DFT results

α-PbO2-type TiO2 with 2 Gd for Ti and 1 O vacancy in 16 formula units, lowest arrangement found, stress-free | DFT-PBEsol (remark: the same calculation in r2SCAN+rVV10 missed its lab check; the rutile cell is partly reconstructed; the rutile cell can't hold a distortion that may lower it; the α-PbO2-type cell is partly reconstructed; these methods wrongly put other TiO2 phases below rutile; the α-PbO2-type cell's phonons weren't tested) | energy relative to the rutile phase: -63.1 meV per formula unit
fcc Cu(110) slab with one S adsorbate atom per surface supercell, surface cell area 108 Å² | PBEsol + Boltzmann transport (remark: the same calculation in r2SCAN missed its lab check) | diffuseness 1 - p of electron scattering (share of drift momentum lost, 0 if specular): 0.426 | added resistivity times thickness per surface of a thick film (averaged over current directions): 5.58 μΩ cm nm | added resistivity times thickness per surface of a thick film (current along [1-10]): 4.78 μΩ cm nm | added resistivity times thickness per surface of a thick film (current along [001]): 6.37 μΩ cm nm | diffuse-scattering cross-section per defect: 34.0 Å² | rise in resistivity times thickness over the clean surface's, scaled to one defect per nm²: 4.46 μΩ cm nm
amorphous In-Ga-Zn-O (In:Ga:Zn = 1:1:4), O atom (bonded to 1 In, 1 Ga and 2 Zn at 1.87 to 2.33 Å), quenched structure 4, no defects | DFT-r2SCAN (remark: such values missed their lab check; a learned potential made the glass; the sign means little, as η is near 1) | quadrupole coupling C_Q of ¹⁷O: 2.82 MHz | field-gradient asymmetry η: 0.96
α-quartz SiO2 [#154], vacancy-As pair (V_O–As_Si), spin state with total moment 1 μB for defect charge 0 and 0 μB for defect charge -1 | DFT-r2SCAN (remark: such energies were too low in their lab check) | vertical emission energy if radiative (electron capture at charge 0): 0.48 eV | vertical photoionization energy (electron release from charge -1): 3.56 eV | vertical emission energy if radiative (hole capture at charge -1): 3.05 eV | vertical photoionization energy (hole release from charge 0): 6.13 eV
isolated O atom on suspended pristine monolayer h-BN | r2SCAN+rVV10 (remark: barely checked against measurements) | binding energy (at its deepest site, against the free atom, positive if bound): 1.55 eV | energy relative to ½ O2 (at its deepest site): 1.26 eV
transfer of one hydrogen atom from Co(CH2CHCH2)* to the surface, leaving Co(CH2CHCH)*, on Co/Si-terminated CoSi(100) with Si preadsorbed at an areal density of 15.4 nm⁻², supercell area of 1.17 nm² | rev-vdW-DF2 (remark: this method puts whole depositions too far uphill; the surface itself rearranges; the layer rearranges into a higher form than its reference, and a lower one may exist) | reaction energy (each species adsorbed separately): -0.01 eV
dissociative attachment process e + MnI2 → I + MnI⁻ in the gas phase | B2GP-PLYP-D3(BJ)//ωB97X-D3(BJ) (remark: not checked against measurements) | thermochemical threshold energy at 0 K: 1.70 eV
beta-Ga2O3, diffusion of Ga-site Zr via Ga vacancies, path: the lowest for long-range travel along one line, charge -2 | DFT-PBEsol (remark: depends on the cell's size; a rival form or path lies close; not checked against measurements) | lowest principal value of the saddle's elastic dipole less the ground state's orientation average (positive if it expands the crystal): -7.0 eV | middle principal value of the saddle's elastic dipole less the ground state's orientation average (positive if it expands the crystal): -1.5 eV | highest principal value of the saddle's elastic dipole less the ground state's orientation average (positive if it expands the crystal): 15.1 eV
AlSb [F-43m], Se on Sb's site at the intrinsic stacking fault on (111), charge +1 | PBEsol on rescaled r2SCAN geometries (VASP) (remark: not checked against measurements; uncertain by about 0.005 eV from the potential step across the fault) | segregation energy (on the site nearest the fault plane, negative if bound, from the side of the polar fault on which the guest's energy is lower): 0.003 eV | segregation energy (on the lowest site near the fault, negative if bound, from the side of the polar fault on which the guest's energy is lower): 0.000 eV
B-Nb2O5 [#15], Zr atom occupying a Nb lattice site (Zr_Nb) | DD-RSH-CAM (remark: this method missed its lab check on levels) | emission width at 300 K (electron capture at charge 0): 0.80 eV
non-crystalline Si3N4 with areal densities of 4.3 F and 4.3 NH per square nanometre, reaction RuO4 → RuO4* (with its Ru=O added across a bond of the surface's Si, which opens), surface cell area 1.16 nm², p = 10 Pa | transition-state theory on rev-vdW-DF2//r2SCAN+rVV10 (remark: this method missed its lab check on sticking probabilities; its edge-sharing tetrahedra may be unusually reactive; one patch of a glass that a learned potential made; the product can fall back, so it assumes a further step that takes 1 s; the slab has a lower form; with estimated vibrations) | log10 of the net rate per site in s⁻¹, ignoring competing reactions (150 °C): -13.3 | log10 of the net rate per site in s⁻¹, ignoring competing reactions (250 °C): -13.3 | log10 of the net rate per site in s⁻¹, ignoring competing reactions (350 °C): -13.3 | log10 of the net rate per site in s⁻¹, ignoring competing reactions (450 °C): -13.2
the reaction MoF2* + H* → MoF* + HF* on Si-terminated hexagonal MoSi2(10-11) | rev-vdW-DF2 (remark: the saddle is only one stage's, and another may be higher; DFT didn't follow the whole path) | Mo-F distance in the transition state (breaking bond): 2.95 Å | F-H distance in the transition state (forming bond): 0.95 Å | magnitude of the transition state's imaginary frequency (rigid slab): 49 cm-1 | net Bader charge on the adsorbate in the transition state: 0.12 e | zero-point correction to the forward barrier: 0.04 eV
O adatom on Ir(111) precovered with 7.4 O atoms per nm², supercell area of 1.61 nm² | optB88-vdW//rev-vdW-DF2 (remark: the same calculation in rev-vdW-DF2 missed its lab check on clean surfaces; the clean surface's cell may differ in width) | change in adsorption energy from the clean surface (positive if weaker): 0.73 eV
N_O defect in a-In-Ga-Zn-O with a cation ratio of In:Ga:Zn = 2:3:1, in place of an O atom that had two Ga neighbors at 1.81 and 1.87 Å and one In neighbor at 2.25 Å | DD-PBE0 (remark: a learned potential made the glass; not checked against measurements, and a related check on crystals missed; one site in one model) | transition level below conduction band (+1/-1): 1.61 eV | transition level above valence band (+1/-1): 2.00 eV
F_O defect in a-In-Ga-Zn-O with a cation ratio of In:Ga:Zn = 1:2:1, in place of an O atom that had two Zn neighbors at 1.87 and 1.91 Å and one In neighbor at 1.99 Å | HSE06 (relaxed in HSE06) (remark: a learned potential made the glass; not checked against measurements; one site in one model) | reaction energy of filling the O vacancy (negative if favourable) (from ½F2, charge 0 when empty and +1 when filled, Fermi level at the conduction band minimum): -3.59 eV | reaction energy of filling the O vacancy (negative if favourable) (from ½F2, charge +2 when empty and +1 when filled, Fermi level at the conduction band minimum): -4.77 eV
dimerized Si(100)-(2×1) with one terminal Si-F bond per dimer atom, etch step (*Si)2(*SiF)SiF + HF(g) → (*Si)(*SiF)SiF2 + *SiH (HF breaking the Si-Si back bond; doped with As; As in place of a subsurface Si, two bonds from the site), cell area 1.18 nm² | r2SCAN+rVV10 (remark: a state is metallic, and so sensitive to the k-mesh) | zero-point correction to the activation barrier (from the adsorbed state): -0.10 eV | zero-point correction to the transition-state energy (relative to the separated reactants): -0.05 eV | zero-point correction to the adsorption energy before reaction: 0.05 eV